Simulation summary

According to harmonic transition-state theory on r2SCAN+rVV10//rev-vdW-DF2, H2O(ads) → OH(ads) + H(ads) on Ru(10-15) with 0.6 nm⁻² of preadsorbed para-cymene (1.69 nm² cell, cymene: p-cymene) (remark: the same calculation in rev-vdW-DF2 missed its lab check on clean surfaces' barriers; the search may have missed a lower arrangement of the layer; any barrier to entering the layer is left out) has a common logarithm of the reaction probability per surface collision from the gas phase at 300 °C, layer blocking not included of -0.1.

According to r2SCAN, V2AlC (P63/mmc) (MAX-phase structure, in tension along [2-1-10], other stresses relaxed) (remark: run without spin, though a magnetic state lies lower at the highest stress) has a lowest normal-mode frequency of a small supercell at tensile strain ε = 12.5% (centre-of-mass translations omitted, negative for an unstable mode) of 3.22 THz and a lowest normal-mode frequency of a small supercell at tensile strain ε = 17.5% (centre-of-mass translations omitted, negative for an unstable mode) of 2.04 THz.

At the r2SCAN with HSE06 band edges level, the P_i defect in ferroelectric orthorhombic hafnia (remark: a lower state may be missing; the guest may have taken a host atom's site) shows a minimum stable charge q_min of -3 e.

At the LAK on r2SCAN geometries level, an O atom (bonded to 2 In and 2 Zn; to 2 In and 1 Zn without the defect; 3.34 Å from the defect) at an O vacancy holding two H (charge +2; as one H on metal and a hydroxyl; the missing O was bonded to 4 In; nearest metals In at 2.2 Å, In at 2.2 Å, In at 2.5 Å, Zn at 3.0 Å and In at 3.1 Å) in amorphous phase of In-Ga-Zn-O with 2:1:3 cation stoichiometry (remark: such values missed their lab check; a learned potential made the glass; includes a lasting rearrangement of the glass) shows a ¹⁷O quadrupole coupling constant (C_Q) of -3.22 MHz.